{"formula": "NaLa₃GeS₃", "sg": "I4₁32", "xc": "r2SCAN meta-GGA", "atomic volume [Å³ per atom]": 27.3}
{"formula": "MgSc₆In₇Te₁₄", "sg": "R-3", "xc": "r²SCAN+rVV10", "atomic volume [Å³ per atom]": 29.8}
{"formula": "CaSnF₆", "sg": "P4₂/m", "xc": "rev-vdW-DF2", "atomic volume [Å³ per atom]": 13.5}
{"formula": "NaLiZr4N6", "sg": "P3112", "xc": "r2SCAN meta-GGA", "atomic volume [Å³ per atom]": 12.1}
{"formula": "ScHf₂Ge₄VSe₁₂", "sg": "Pm", "xc": "r²SCAN+rVV10", "atomic volume [Å³ per atom]": 25.0}
{"formula": "Ga₂ZrSe₂S₂", "sg": "R3m", "xc": "r2SCAN meta-GGA", "atomic volume [Å³ per atom]": 24.8}
{"formula": "ordered Mg₀.₃₇₅Cd₀.₆₂₅O", "sg": "R-3m", "xc": "r2SCAN meta-GGA", "atomic volume [Å³ per atom]": 11.7}
{"formula": "Zr₄Sb₅", "sg": "P6₃/mcm", "xc": "r2SCAN meta-GGA", "atomic volume [Å³ per atom]": 23.4}
{"formula": "YHg₂Te₄", "sg": "R-3m", "xc": "r²SCAN+rVV10", "atomic volume [Å³ per atom]": 34.8}
{"formula": "Pb₈Zr₇TcO₂₃F", "sg": "P1", "xc": "r2SCAN meta-GGA", "atomic volume [Å³ per atom]": 14.4}
{"formula": "Ca2GeS4", "sg": "Pnma", "xc": "r2SCAN meta-GGA", "atomic volume [Å³ per atom]": 25.4}
{"formula": "Ba₉Sc₂Si₆O₂₄", "sg": "R-3", "xc": "r2SCAN meta-GGA", "atomic volume [Å³ per atom]": 15.1}